Calculated properties

## fcc Ca (space group Fm-3m)
r²SCAN+rVV10 results
formation energy: 0.00 eV per atom

## Ca2GeN2 (space group P42/mbc)
r2SCAN results
magnetization M: 0.00 μ_B/atom

## MnFeB2 (space group Pmc21)
r2SCAN results
theoretical density: 6.61 g/cm³
energy relative to competing phases: 18 meV/atom
E_coh: 5.44 eV per atom
DOS at the Fermi level: 0.46 per eV per atom

## GePH (space group R3m, no. 160)
HSE06+D3 results
formation energy: 0.09 eV per atom

## Sn4As2Se (space group R-3m, no. 166)
r²SCAN+rVV10 results
surface energy weighted by Wulff facet area fractions: 0.46 J m⁻²
flatness of the minimum-surface-energy crystal shape: 1.06
Wulff shape elongation: 1
Wadell sphericity of the Wulff polyhedron: 0.93
formation energy E_f of 5 nm NPs: -0.070 eV per atom

## Ti2AgN (space group P-3m1), (0001) surface
r2SCAN results
remark: on (0001), O next to Ag, H to Ag and Ti
r²SCAN co-adsorption energy of adjacent H2O fragments: 0.49 eV

## tau-boride Sn2Ni21B6
r2SCAN results
theoretical density: 8.84 g/cm³
energy relative to competing phases: -24 meV/atom
E_coh: 5.14 eV per atom
DOS at the Fermi level: 0.55 per eV per atom

## TaAu2AgTe4 (space group P-42m, no. 111)
HSE06 results
calculated smallest direct gap: 1.97 eV
calculated band gap with SOC: 1.53 eV